Simulation summary

harmonic transition-state theory on rev-vdW-DF2 predicts that Mo(C6H6)2* → Mo(C6H6)* + C6H6* on tetragonal MoSi2(112) (Si-terminated) with 6.1 Cl/nm² preadsorbed (slab area 1.65 × 10⁻¹⁴ cm² per cell) (remark: this method missed its lab check on clean surfaces' barriers; the barrier may be too high, as the path starts above the reactants' lowest state; the surface itself rearranges; the layer rearranges into a higher form than its reference, and a lower one may exist; the search may have missed a lower arrangement of the layer; may include a further rebuilding of the surface; only an estimate, as no saddle converged; may be too fast, as any rise to the separated fragments isn't counted) has a log10 of the reactive uptake coefficient at 300 °C, excluding site blocking by the layer of -15.9.
rev-vdW-DF2 predicts that SiH3(NiPr2) on clean Ti(0001) (molecular adsorption, coverage 0.84 nm⁻²) (remark: the program warned about an electronic state; at best metastable, as a reacted form is lower in r2SCAN+rVV10) has a min. d(C–Ti), adsorbate C to surface Ti of 2.67 Å.
ωB97M-V/C-PCM//B3LYP-D4 gives Ge-Ge bond cleavage by HF in the germanium cluster model GeH2(GeH3)-GeH3 in water (2 extra explicit H2O, [etchant] = 1 M, direct route, no adduct) (remark: this method missed its lab check; ωB97M-V's barriers for Ge and SiGe are far above those from measured etch rates) a ΔG‡ at 25 °C (maximum rise in G from the reactants or any prior minimum) of 199.7 kJ mol⁻¹ and a log10 of the per-bond transition state theory rate in s⁻¹ at 25 °C in 1 M etchant of -22.2.
rev-vdW-DF2//r2SCAN+rVV10 predicts that the reaction N-H* + AlH3(NMe3) → N-AlH2(NMe3)* + H2 (first ligand exchange) on β-Si3N4(0001) with 6.0 NH2 and 6.0 NH per nm² (1.50 nm² cell) (remark: r2SCAN+rVV10 missed its lab check on barriers) has a transition-state energy above the adsorbed reactants of 1.09 eV, an ETS relative to the separated reactants of 0.34 eV and a reverse energy barrier from the product state before desorption of 1.47 eV.
r²SCAN predicts that heavily Be-doped InAlP2 (P-4m2) with 3.12% substitution on the Al sublattice (3.4×10²⁰ cm⁻³) (atomically ordered alloy, neutral dopants on a regular lattice, r2SCAN cell of the dopant-free crystal) (remark: the same calculation in HSE06 missed its lab check) has a Δm*_opt/m*_opt due to SOC (undoped host, rigid bands, same p) of 3 %.
r2SCAN with semicore states gives an O atom (bonded to 2 In and 1 Ga at 1.86 to 2.20 Å) in a-InGaZnO (In:Ga:Zn = 3:2:1) (defect-free, melt-quenched sample 5) (remark: such values missed their lab check; a learned potential made the glass) an electric quadrupole coupling constant C_Q of the O-17 nucleus of 4.36 MHz.
r2SCAN on HSE06 geometries predicts that a Ga–Sc defect pair (Ga_Mg–Sc_Mg) in cubic magnesium oxide (MgO) (Fm-3m, No. 225) (charge -1, spin 1/2, about C2v symmetry, nucleus: Sc with 6 O at 2.15 to 2.32 Å, part of the defect and with the most spin) (remark: transition-metal guests' couplings missed their lab check; the orbital term is left out, and may be large) has an isotropic ⁴⁵Sc hyperfine coupling constant A_iso of -45.4 MHz and a ⁴⁵Sc dipolar hyperfine coupling constant T (A∥ = a_iso + 2T) of -32.5 MHz.
PBEsol ΔSCF on HSE06 geometries gives a Ge atom (bonded to 3 Si at 2.39 to 2.47 Å; 2.0 Å from the defect's centre; 6.6 Å into the Si0.75Ge0.25 from the interface) at a Ge vacancy (charge -1; spin moment 1 μB; 7.7 Å into the Si0.75Ge0.25 from the interface) in a stack of SiO2 on Si0.75Ge0.25(001) biaxially strained to the Si lattice constant (remark: atoms' shifts narrowly missed their lab check; one small model of the interface; the alloy is an ordered stand-in; the mean of any spin-split line) a ΔBE(Ge 2p) vs. the interior average of defect-free Si0.75Ge0.25 of -0.68 eV.